According to r2SCAN+rVV10, Imm2 Cu2SnTe3(101) on P63/mmc Ru(0001) has a work of separation per unit area of 2.43 J m⁻², a d_min (film–substrate) of 2.57 Å and a work function difference (Cu2SnTe3 minus Ru) of -0.966 eV.

At the r2SCAN+rVV10 level, the fcc Pt(110)/perovskite LaRhO3(001) interface, fit 3 (remark: this method failed a lab check: work of separation) shows a work of separation per unit area of 2.50 J m⁻².

At the r2SCAN+rVV10 level, P-4m2 AlGaAs2(100) [zincblende (110)] on I-42d CuGaS2(101) shows a work of separation per unit area of 0.981 J m⁻², a d_min (film–substrate) of 2.31 Å and a potential step due to the interface dipole of -0.282 eV.

At the r2SCAN+rVV10 level, the tetragonal Ni2B(110)/cubic TiN(100) interface shows a work of separation per unit area of 2.83 J m⁻², a d_min (film–substrate) of 1.96 Å and a work function difference (Ni2B minus TiN) of 1.93 eV.

According to r2SCAN+rVV10, Pmn21 Te2SO7(010) on P63/mmc BaAgSb(11-20) has a work of separation per unit area of 0.443 J m⁻², a d_min (film–substrate) of 2.74 Å and a potential step due to the interface dipole of 1.47 eV.

At the r2SCAN+rVV10 level, Fm-3m YN(100) on P63/mmc WSe2(0001) shows a work of separation per unit area of 0.520 J m⁻², a d_min (film–substrate) of 3.22 Å and a potential step due to the interface dipole of -0.766 eV.

According to r2SCAN+rVV10, the cubic Ca3SnO(110)/zinc-blende BeTe(110) interface has a work of separation per unit area of 0.864 J m⁻², a d_min (film–substrate) of 2.26 Å and a potential step due to the interface dipole of -1.96 eV.

According to r2SCAN+rVV10, the tetragonal ZrSiS(001)/cubic GaP(100) interface (remark: this method failed a lab check: work of separation) has a work of separation per unit area of 0.324 J m⁻².

According to r2SCAN+rVV10, the hexagonal Nb2GaC(0001)/cubic CdS(111)A interface (remark: this method failed a lab check: work of separation) has a work of separation per unit area of 3.09 J m⁻².

According to r2SCAN+rVV10, the bcc Na(100)/L12 VIr3(110) interface, fit 4 has a work of separation per unit area of 1.94 J m⁻², a d_min (film–substrate) of 2.87 Å and a work function difference (Na minus VIr3) of -2.05 eV.

At the r2SCAN+rVV10 level, the cubic MgPd(100)/tetragonal BiOBr(001) interface (remark: this method failed a lab check: work of separation) shows a work of separation per unit area of 0.690 J m⁻².

According to r2SCAN+rVV10, a RuAl(110) coating on ZrO2(101) (tetragonal zirconia type) (remark: this method failed a lab check: a work of adhesion's change between two substrates) has an interface separation energy of 1.51 J m⁻², a work of adhesion (lesser of the work of separation and twice the metal surface energy) of 1.51 J m⁻² and an angle of contact of 116 degrees.

According to r2SCAN+rVV10, the trigonal Nd2O2Se(0001)/rhombohedral BaNiF6(11-20) interface has a work of separation per unit area of 1.28 J m⁻², a d_min (film–substrate) of 1.84 Å and a potential step due to the interface dipole of -2.18 eV.

According to r2SCAN+rVV10, the bcc Li(110)/α-Ti3SiC2(0001) interface has a work of separation per unit area of 2.43 J m⁻², a d_min (film–substrate) of 2.54 Å and a work function difference (Li minus Ti3SiC2) of -1.68 eV.

At the r2SCAN+rVV10 level, the tetragonal Pd4Se(001)/pyrite-type PdAs2(100) interface shows a work of separation per unit area of 2.67 J m⁻², a d_min (film–substrate) of 2.38 Å and a work function difference (Pd4Se minus PdAs2) of -0.364 eV.

At the r2SCAN+rVV10 level, P63/mmc C(0001) on P21/c XeF3(10-1) (remark: this method failed a lab check: work of separation) shows a work of separation per unit area of 0.171 J m⁻².